First-principles data

Compound & System & Theory & Remark & Result \\
\hline
free-standing (112) slab of tetragonal (P42/nmc) Hf₀.₅Zr₀.₅O₂ with 8 cation layers & indexed on a 3.6 × 3.6 × 5.2 Å cell, Hf and Zr in alternate planes, with 4 H2O taken up on each face per 37 Å² cell & r2SCAN on r2SCAN+rVV10 geometries & not checked against measurements; it may have no barrier to the lower form; only metastable & E_form from bulk monoclinic P21/c and free molecular H₂O at 0 K -63.8 meV per cation \\
M-phase (P21/c) HfO₂ (110) film with 8 layers of metal ions and vacuum on both sides & with 2 H2O taken up on each face per 38 Å² cell & one-shot HSE06 on r2SCAN+rVV10 orbitals and geometries & not checked against measurements & E_form from bulk monoclinic P21/c and free molecular H₂O at 0 K 53.9 meV per cation \\
substrate-free ZrO₂ film with a thickness of 4 cation layers, cut parallel to the (100) plane of the polar Pca21 crystal & polar axis c, with 2 H2O taken up on each face per 26 Å² cell & one-shot HSE06 on r2SCAN+rVV10 orbitals and geometries & not checked against measurements & E_form from bulk monoclinic P21/c and free molecular H₂O at 0 K 59.3 meV per cation; relative energy of the parent bulk polymorph, referenced to bulk monoclinic P21/c 62.4 meV per cation \\